| formula | symmetry | theory | result |
|---|---|---|---|
| Cs2S6Sc2Zr | C2/m | r²SCAN+rVV10 | ΔEf -2.01 eV per atom |
| Hf4In3N3Zr2 | C2/c | DFT (r2SCAN) | Vzz(Zr) 3.68 ×10²¹ V/m²; electric field gradient asymmetry η at the zirconium nucleus 0.25; Zr quadrupolar coupling magnitude 15.6 MHz; highest nuclear quadrupole resonance frequency of zirconium 4.64 MHz |
| LiI·2H2O | P-1 | r²SCAN+rVV10 shifted to the HSE06 gap | refractive index n (λ → ∞) 1.73; clamped-ion dielectric permittivity ε(∞) 3.00; index of refraction n for 589 nm light 1.77; static electronic birefringence 0.041; Δn at 589 nm 0.047; Abbe no. 31 |
| Cl6Fr3Np | C2/m | r²SCAN+rVV10 | mean atomic volume 39.5 Å³/atom |
| CScZr | C2/m | DFT (r2SCAN) | mean atomic volume 17.4 Å³/atom |
| Sc2NbRh5B2 | P4/mbm | DFT (r2SCAN) | ΔEf -0.81 eV per atom |
| AmNbO6Yb2 | Pc | DFT (r2SCAN) | abs(m_spin) on Am (SOC) 5.68 Bohr magnetons; net spin magnetisation including spin-orbit coupling 6.05 μB per formula unit |
| C2H9Cl2NNiO4 | P21 | r²SCAN+U+rVV10 | Vzz(N) 1.84 ×10²¹ V/m²; electric field gradient asymmetry η at the nitrogen nucleus 0.28; N quadrupolar coupling magnitude 0.907 MHz; highest nuclear quadrupole resonance frequency of nitrogen 0.745 MHz; Vzz(Ni) 3.29 ×10²¹ V/m²; electric field gradient asymmetry η at the nickel nucleus 0.11 |
| BaF4Mg | Cmc21 | DFT (r2SCAN) | energy separation between the two highest valence bands 0.00 eV |
| Ga2La2Ni4Sr | C2/m | DFT (r2SCAN) | bulk modulus B 78 GPa |
| CoIr2La6Pt | R3 | DFT (r2SCAN) | bulk modulus B 49 GPa |
| BiCaI6Tl | P312 | r²SCAN + spin-orbit coupling | spin splitting of the valence band 200 meV; k-linear spin-splitting coefficient of the valence band 0.84 eV Å; conduction-band spin splitting Δc 120 meV; spin-splitting parameter α of the conduction band 0.81 eV Å |